Calculated properties

## InAl2N3 (indium aluminum nitride) (space group Cmc21), (100) surface plane, terminated by InN over Al and, on the other side, terminated by Al over N
r²SCAN results
surface energy γ̄ (mean of top and bottom surfaces): 2.03 J m⁻²
occupied surface-state level above the bulk VBM: 0.24 eV
lowest empty surface level below the bottom of the conduction band: 0.68 eV
directionally averaged mean tensile surface stress f: 0.3 N/m

## rutile tin dioxide, aluminum-on-tin substitution adjacent to a gallium-on-tin substitution (Al_Sn–Ga_Sn)
HSE results
remark: the host may rearrange around Al_Sn–Ga_Sn(+1); a lower state of Al_Sn–Ga_Sn(+1) may be missing
association energy for E_F at the VBM (positive means attraction): 0.90 eV

## ekanite (ThCa2Si8O20), fluorine-on-oxygen substitution (F_O), 16k position, fractional coordinates 0.11, 0.26, 0.92
r²SCAN with HSE06 band edges results
trap level E_t − E_v (+1/−1): 5.18 eV
trap depth E_c − E_t (+1/−1): 1.61 eV

## ordered W0.5Mo0.5S2 (space group P-6m2), fluorine-on-sulfur substitution (F_S), 2g (0, 0, 0.38)
r²SCAN+rVV10 with HSE06 band edges results
zero-phonon line (ZPL) for electron capture at q = +1: 0.87 eV
Franck–Condon shift for electron capture at charge +1: 0.29 eV
⟨ħω⟩ (e⁻ capture, initial q = +1): 28 meV
lower bound on the electron–phonon coupling strength (Huang–Rhys S) for electron capture at defect charge +1: 10.5
classical barrier for nonradiative electron capture in the +1 charge state: 0.28 eV
vertical emission energy for radiative electron capture by the +1 state: 0.58 eV

## Zn2TaN3 (space group Cmc21), interstitial H, in the growth that favours it most
r²SCAN with HSE06 band edges results
defect formation enthalpy with the Fermi energy at midgap: 1.00 eV

## TiSnSe4 (space group C2/m)
r²SCAN+rVV10 results
area-normalized exfoliation energy: 18.0 meV/Å²
E_exf: 73 meV atom⁻¹
monolayer density of states at the Fermi level: 0.21 per eV per atom
single-layer band overlap: 0.49 eV
work function W of the 2D sheet: 6.00 eV

## silver, (110) surface plane, terminated by Ag over Ag
r²SCAN results
E_vac − E_F: 4.04 eV
observed: work function = 4.52 eV (single crystal, (110) face, photoelectric)

## bixbyite In2O3 (space group Ia-3), Sn on In's site next to Zr on In's site
HSE results
remark: shallow levels aren't counted
equilibrium charge state over the whole gap: 2 e

## Zr5Ge4 (space group P41212), (001) surface, ending in Zr over Ge
r²SCAN results
E_vac − E_F: 4.03 eV

## Cu2ZrS3 (copper zirconium sulfide) (space group P21/m)
r²SCAN+rVV10 results
ΔE_hull: 85 meV atom⁻¹
cohesive energy: 4.86 eV atom⁻¹
ρ: 4.54 g/cc

## Lu2WO6 (lutetium tungsten oxide) (space group P212121), fluorine-on-oxygen substitution (F_O), 4a (0.09, 0.84, 0.03)
r²SCAN with HSE06 band edges results
number of unpaired spins in charge state +1: 0.00
number of unpaired spins in charge state 0: 1

## quartz (silica) (space group P3221), aluminum-on-silicon substitution adjacent to a magnesium-on-silicon substitution (Al_Si–Mg_Si)
HSE results
association energy for E_F at midgap (positive means attraction): -1.16 eV

## BeCN2 (space group I-42d), oxygen-on-nitrogen substitution (O_N), assuming phase equilibrium with the bulk decomposition products
r²SCAN with HSE06 band edges results
remark: further charges may be stable
defect formation enthalpy with the Fermi energy at midgap: 3.15 eV

## ZnTe (space group F-43m), Ni on Zn's site
HSE results
trap level E_t − E_v (0/−1): 1.03 eV
trap depth E_c − E_t (0/−1): 1.29 eV

## SnSCNF (space group Pnma), (001) surface plane, terminated by S over SnC, from the bulk band edges
HSE results
E_vac − E_CBM: 2.65 eV

## MgMnGa4Se8 (magnesium manganese gallium selenide) (space group P-4), (110) surface plane, terminated by half a plane of Ga2Se4 over MgMnGa2Se4
r²SCAN+rVV10 results
surface energy γ̄ (mean of top and bottom surfaces): 0.73 J m⁻²
occupied surface-state level above the bulk VBM: 0.88 eV
directionally averaged mean tensile surface stress f: 0.4 N/m